DFT results

Formula & Space group & Method & Remark & ΔE$_f$ [eV/atom] \\
\hline
CaMgSi2Al & I-4m2 & r2SCAN+D3(BJ) & doubtful: it includes the strain energy of another functional's geometry & -0.3 \\